Formula, Symmetry, Method, Remark, Formation energy referenced to the P63/mmc phases of AlP and InP [meV/atom]
hexagonal In2AlP3, "P6_322, no. 182", SCAN, doubtful: it includes the strain energy of another functional's geometry, 78.99
trigonal In5AlP6, "P-31m, no. 162", vdW-DF3-opt2, doubtful: the cell and its end members may not have kept one structure, 29.05